DFT (PBEsol) gives Ga3RuMg2 [No. 166] (-3% biaxial strain in the (0001) plane) (remark: without LO-TO splitting) a highest phonon wavenumber at q = 0 (without LO–TO splitting) of 342 cm-1.
hybrid DFT (HSE06) gives MoKCs2BrF5 [No. 107] (+3% biaxial strain in the (001) plane, other dimensions held) an average nearest-neighbor distance of 2.384 Å, a shortest Cs–X distance (X in the first shell) of 3.039 Å and a largest Cs–ligand distance in the first coordination shell of 3.039 Å.
DFT (PBEsol) predicts that ordered Mg0.25Cd0.75S [No. 156] (+3% uniaxial strain along [0001], other dimensions held) (remark: without LO-TO splitting) has a highest phonon wavenumber at q = 0 (without LO–TO splitting) of 340 cm-1.
PBEsol+SOC gives Co6GdLaB4 [No. 191] a magnetization M of 0.58 μ_B/atom.